{"compound": "(11-20)-oriented Li1 P1 Sr1 surface", "space_group": "P-6m2", "system": "4.2 Å film", "method": "r²SCAN+D4+SOC", "E_vac − EF [eV]": 1.84}
{"compound": "Ca1 Nb6 Sn6", "space_group": "P6/mmm", "method": "DFT-HSE06", "DOS near EF (about ±0.4 eV) [states/eV per atom]": 0.374}
{"compound": "aluminum arsenate", "space_group": "Cmmm", "system": "N-for-O substitution (next to 2 Al and 1 As), 1 in 32", "method": "DFT-PBEsol", "net spin magnetization integrated over the cell [μB]": 1, "maximum spin magnetic moment on a single atom [μB]": 0.602}
{"compound": "Heusler MnCo2Si", "space_group": "Fm-3m", "system": "Ta substituting for Co, 1 in 16", "method": "DFT-PBEsol", "DOS near EF (about ±0.4 eV) [states/eV per atom]": 0.443, "net spin magnetization integrated over the cell [μB]": 36.01, "maximum spin magnetic moment on a single atom [μB]": 2.885}
{"compound": "Cd1 Sb2 Si1", "system": "film with its surfaces parallel to the (110) planes, about 9 Å thick (on the ordered crystal's own axes)", "method": "HISS", "E_vac − E_CBM [eV]": 4.35}
{"compound": "delafossite LaCuO2", "space_group": "R-3m", "system": "Eu substituting for La, 12.5% Eu", "method": "DFT-r2SCAN", "net spin magnetization integrated over the cell [μB]": 6, "maximum spin magnetic moment on a single atom [μB]": 6.177}
{"compound": "Ge2 S1 Te1", "space_group": "Cc", "system": "neutral Te vacancy defect, 32-atom cell", "method": "DFT-HSE06", "theoretical largest energy gap near the Fermi level [eV]": 0.470, "theoretical energy gap between occupied and unoccupied states [eV]": 0.470}
{"compound": "Cd1 Hg2 S2 Se1", "space_group": "Cmc2_1", "system": "Te-for-S substitution, 1 in 12", "method": "DFT-r2SCAN", "substitution energy E_sub [eV]": 0.37}